Simulation summary

formula	system	method	remark	result
(-111) facet of monoclinic HfO2 bearing 2.3 terminal and 2.3 bridging hydroxyl (OH) groups per square nanometer	reaction O-H* + MoCl5 → O-MoCl4* + HCl (with that O pulled off the surface), at a gas pressure of 10 Pa, in a 1.31 nm² simulation cell	transition-state theory on r2SCAN+rVV10	this method missed its lab check on sticking probabilities; a lower path may exist; includes a rearrangement of the surface; other bonds change too; with estimated vibrations	Arrhenius activation energy E_a with the adsorbed state as initial state, T = 250 °C 1.17 eV; base-10 logarithm of the Arrhenius A factor for reaction from the adsorbed precursor state in s⁻¹ at 250 °C 13.0; log10 of the rate constant from the adsorbed state in s⁻¹ at 250 °C 1.8
methylated amorphous SiO2 (a model of SiOCH), with 2.8 Si-CH3 and 1.4 OH per nm², carrying the product of O-H* + Mo(PhEt)2 → O-Mo(PhEt)(PhEt·H)*	reaction Mo(PhEt)(PhEt·H)* + H2 → Mo(PhEt·H)(H2)* + PhEt (with the co-reactant's H-H bond parted), at a gas pressure of 10 Pa, in a 1.45 nm² simulation cell	transition-state theory on HSE06-D3(BJ)//r2SCAN+rVV10	not checked against measurements; a lower path may exist; an approximate top, which may be no true saddle; its electronic state is in doubt; one patch of a glass that a learned potential made; the precursor's own reaction is doubtful; the slab may have a lower form; with estimated vibrations	log10 of the rate constant from the adsorbed state in s⁻¹ at 250 °C 0.3